crystal & space group & system & method & remark & result \\
\hline
V$_4$MoAl & P4/mmm, no. 123 & - & vdW-DF-C09 & - & density of states within about 0.4 eV of the Fermi level 0.977 states/eV per atom \\
CaLa$_2$InO & P4/mmm, no. 123 & - & r²SCAN+D3(BJ) & - & density of states within about 0.4 eV of the Fermi level 0.534 states/eV per atom \\
Mg$_2$La & P6$_3$/mmc, no. 194 & - & HSE06 & - & density of states within about 0.4 eV of the Fermi level 0.812 states/eV per atom \\
Ni$_2$AlO$_4$ & I4$_1$/amd, no. 141 & Co incorporated on the Al sublattice (CoAl), substituted fraction x = 1/4 & PBEsol & - & density of states within about 0.4 eV of the Fermi level 0.591 states/eV per atom; spin polarisation near the Fermi level 62.17 %; net spin moment of the cell 14 μB; largest spin moment on one atom 1.881 μB \\
MgTiPd & P4/nmm & - & MS0 & doubtful & density of states within about 0.4 eV of the Fermi level 0.517 states/eV per atom \\
La$_2$Pt$_5$Zn$_5$ & Pmmm, no. 47 & Co incorporated on the Pt sublattice (CoPt) (next to 6 Zn), substituted fraction x = 1/10 & PBEsol & - & density of states within about 0.4 eV of the Fermi level 0.529 states/eV per atom \\
Zr$_3$PtNiAuZn$_3$ & P3, no. 143 & neutral Au-on-Zr antisite defect (AuZr), 27 atoms per supercell & PBEsol & - & density of states within about 0.4 eV of the Fermi level 0.597 states/eV per atom \\
Y$_3$GaN & R-3m, no. 166 & Si incorporated on the Ga sublattice (SiGa), substituted fraction x = 1/7 & TM & - & density of states within about 0.4 eV of the Fermi level 0.405 states/eV per atom \\
Mg3YSc3 & P63/m & - & r2SCAN & - & density of states within about 0.4 eV of the Fermi level 1.302 states/eV per atom \\
LaCuNiGe$_2$ & Cmme, no. 67 & Al incorporated on the Ge sublattice (AlGe) (5-fold site), substituted fraction x = 1/12 & PBEsol & - & density of states within about 0.4 eV of the Fermi level 0.469 states/eV per atom \\
V$_3$Mo$_2$ & R-3m, no. 166 & neutral missing vanadium atom (Va$_{\mathrm{V}}$) (next to 7 Mo and 7 V), 35 atoms per supercell & r2SCAN & - & density of states within about 0.4 eV of the Fermi level 0.913 states/eV per atom \\
MgSn3 & I4/mmm & - & rev-vdW-DF2 & - & density of states within about 0.4 eV of the Fermi level 0.528 states/eV per atom \\
MgNbPd$_6$ & P4/mmm, no. 123 & Mo incorporated on the Nb sublattice (MoNb), substituted fraction x = 1/4 & r²SCAN+SOC & doubtful & density of states within about 0.4 eV of the Fermi level 0.461 states/eV per atom \\
Mg$_2$Pd$_8$Zn & P4/mmm, no. 123 & Au incorporated on the Mg sublattice (AuMg), Au doping level: 25% & HSE06 & - & density of states within about 0.4 eV of the Fermi level 0.502 states/eV per atom \\
MgScPt$_4$Si$_2$ & Amm2, no. 38 & neutral missing Si atom (VSi) (9-fold site), 24 atoms per supercell & mBEEF & - & density of states within about 0.4 eV of the Fermi level 0.340 states/eV per atom \\
ScZrIrAg & F-43m, no. 216 & neutral Sc-on-Ag antisite defect (ScAg), 32 atoms per supercell & mBEEF & - & density of states within about 0.4 eV of the Fermi level 0.788 states/eV per atom \\